{"compound": "Y₄Ni₃Ir", "space_group": "Pmm2, no. 25", "method": "r2SCAN meta-GGA", "cell volume per atom [Å³ per atom]": 20.5}